r2SCAN run on NiSi (Pmmn), dilute As solute (remark: it replaces Si) finished: dissolution enthalpy under solute-saturated conditions = 1.18 eV, ΔV on adding the solute = 4.1 Å³ per solute atom
HSE06 run on columbite-type MgV2O6(010), terminated by 2 O, with 2 O, 2 O and MgV2 beneath, from the bulk band edges finished: ionisation energy = 9.20 eV
r2SCAN run on monoclinic Ba2Hf3O8(100) (#12), Ba-terminated, with 4 O beneath finished: scalar surface stress ½ Tr f (positive if tensile) = 0.0 N/m
r2SCAN+rVV10 run on monoclinic ZrSe3(100) (#11), Se-terminated, with Se and Zr beneath, from the bulk band edges finished: ionisation energy = 5.24 eV
HSE06 run on monoclinic HfO2 (P21/c), Ba on Hf's site next to Ti on Hf's site finished: metastable (-/2-) thermodynamic transition level above the valence band edge = 1.56 eV, metastable (-/2-) thermodynamic transition level below the conduction band edge = 4.13 eV
r2SCAN+rVV10 with HSE06 band edges run on α-GeTe (R3m), interstitial Pt, in the growth that favours it most (remark: further charges may be stable) finished: defect formation energy E^f for a mid-gap Fermi level = 2.12 eV
HSE06 run on beta-Ga2O3, zirconium-zirconium pair (Zr_{Ga}–Zr_{Ga}) (remark: shallow levels aren't counted) finished: only thermodynamically stable charge state = 2 e
r2SCAN+U run on NiTi2O5 (Cmcm), (001) surface, ending in NiO over O, from the bulk band edges finished: ionisation energy = 5.45 eV
r2SCAN run on tetragonal AgCuHgSiS4 (#82) finished: minimum silicon–sulfur bond distance d_min = 2.15 Å, minimum copper–sulfur bond distance d_min = 2.29 Å, minimum silver–sulfur bond distance d_min = 2.53 Å, minimum mercury–sulfur bond distance d_min = 2.60 Å
r2SCAN with HSE06 band edges run on orthorhombic CoSbS3 (#62), antimony-on-cobalt antisite defect (Sb_{Co}) (remark: further charges may be stable) finished: unpaired-electron count n_unp at a net charge of +2 = 0.00, unpaired-electron count n_unp at a net charge of +1 = 1
r2SCAN run on CrVO4-type InPO4 (#63), hole self-trapping finished: polaron self-trapping energy = 0.65 eV, energy level above the valence band maximum = 2.00 eV, structural distortion energy ΔE_dist = 1.35 eV, hopping energy barrier E_hop = 0.06 eV
r2SCAN+rVV10 with HSE06 band edges run on monoclinic Ag2Ga2Te3Se (#5), iron substituting for gallium (Fe_{Ga}) finished: unpaired-electron count n_unp at a net charge of 0 = 5, unpaired-electron count n_unp at a net charge of -1 = 4